Simulation summary

RPBE gives CoCuRh4O8 (space group F-43m) a magnetization M of 0.2 μB per atom. TPSS predicts that Pb2BiVO6 (space group P4/mmm) (remark: not the ground state) has a magnetization M of 0.1 μB per atom. DFT (PBEsol) predicts that MnCr2O4 (space group F-43m) (-2% equibiaxial strain in (001)) has a magnetization M of 0.9 μB per atom. Measurements on unstrained MnCr2O4 (spinel, Fd-3m) find a saturation moment per atom of 0.166 μB (0 K). DFT (r2SCAN) gives MgFeO2 (space group P4/mmm) a magnetization M of 0.8 μB per atom. DFT (r2SCAN) gives Sr4Fe6O13 (space group Fmm2) a magnetization M of 0.0 μB per atom. SCAN gives C14 Laves phase TiFe2 (space group P63/mmc) (remark: doubtful) a magnetization M of 1.1 μB per atom. SCAN gives TiGa2 (space group P6/mmm) a magnetization M of 0.2 μB per atom. DFT (PBE) gives stannite-type Cu2CoGeS4 (remark: not the ground state) a magnetization M of 0.3 μB per atom. DFT (PBEsol) gives PtNi (space group R-3m) a magnetization M of 0.5 μB per atom. As measured, PtNi (disordered, Fm-3m) has a saturation moment per atom of 0.25 μB (disordered, vibrating sample magnetometer). PBE+U gives BiCr6SbO12 (space group F-43m) a magnetization M of 1.0 μB per atom. DFT (PBEsol) predicts that Mn3WP2As2 (space group Pm) (+3.6% biaxial strain in the (001) plane, other dimensions held) has a magnetization M of 0.7 μB per atom. BLYP predicts that CaFe2ZrO6 (space group R32) has a magnetization M of 0.6 μB per atom. PBE+U predicts that AgMnSi2O6 (space group C2/c) has a magnetization M of 0.4 μB per atom. rev-vdW-DF2 predicts that CrGaS2Br2 (space group Pmm2) has a magnetization M of 0.5 μB per atom. DFT (PBE) gives TaMnFe4 (space group P63mc) a magnetization M of 1.4 μB per atom. hybrid DFT (HSE06) predicts that a free-standing 2D crystal of SnVS2Se2 has a magnetization M of 0.2 μB per atom. DFT (PBEsol) gives VZr7N8 (space group P-3m1) (on the lattice of VMo7N8) a magnetization M of 0.0 μB per atom. DFT (r2SCAN) predicts that ordered Hf0.5Ti0.5N (space group P-6m2) has a magnetization M of 0.2 μB per atom. hybrid DFT (HSE06) predicts that WFe2Al (space group Fm-3m) (remark: not the ground state) has a magnetization M of 0.2 μB per atom. PBE+U gives Cs3CoF5 (space group P4/mbm) a magnetization M of 0.3 μB per atom. LDA+U predicts that V2WMoS8 (space group P-6m2) has a magnetization M of 0.2 μB per atom. DFT (PBEsol) gives MnGaTe2I (space group P2/m) (remark: doubtful: it relaxed to a cell whose proportions differ from the given one's by over 8%) a magnetization M of 0.0 μB per atom. DFT (PBEsol) predicts that L10 NiFe (space group P4/mmm) (-0.75% biaxial strain in the (001) plane) has a magnetization M of 1.6 μB per atom. Measurements on unstrained Fe0.5Ni0.5 (alloy, Fm-3m) find a saturation moment per atom of 1.56 μB (single crystal, 300 K, disordered, volume magnetization). DFT (PBE) gives MnGeS2 (space group C2/m) (-0.5% equibiaxial strain in (001)) a magnetization M of 0.0 μB per atom. DFT (PBE) gives SrFeNC2 (space group P4/mmm) (lattice parameters set to SrFeNO2 values) a magnetization M of 0.4 μB per atom. MS2 predicts that TiRuFe2O6 (space group R3) has a magnetization M of 0.2 μB per atom. PBE+U predicts that Ir2CrO6 (space group P42/mnm) has a magnetization M of 0.3 μB per atom.